Simulation summary

GGA-PBE gives HfTiO4 (Pc) (+1% biaxial strain in the (001) plane) a m_e* of 2.38 m0.
LDA gives ordered PbS0.25Se0.75 (#25) (remark: doubtful: the gap is so narrow that the bands may be inverted) a m_e* of 0.12 m0.
GGA-PBEsol predicts that Pb2ZrTiO6 (Pmm2) (remark: doubtful) has a m_e* of 1.01 m0.
GGA-PBE predicts that HfZrSi2O8 (#119) (+1.6% (001) biaxial strain, out-of-plane dimension fixed) (remark: doubtful) has a m_e* of 2.42 m0.